| crystal | system | theory | contribution of gallium 4s atomic orbitals to the molecular orbital that loses an electron on vertical ionization [%] | contribution of iodine 5p atomic orbitals to the molecular orbital that loses an electron on vertical ionization [%] | contribution of gallium 4p atomic orbitals to the molecular orbital that loses an electron on vertical ionization [%] | contribution of chlorine 3p atomic orbitals to the molecular orbital that loses an electron on vertical ionization [%] | weight of the vertical-ionisation hole orbital outside the span of the occupied free-atom shells [%] | root-mean-square (RMS) radius of the orbital from which the electron is removed in vertical ionization [Å] |
|---|---|---|---|---|---|---|---|---|
| gaseous GaClI | name: chloroiodogallium | ωB97M-V//ωB97X-D3(BJ) | 34 | 29 | 16 | 15 | 6 | 2.1 |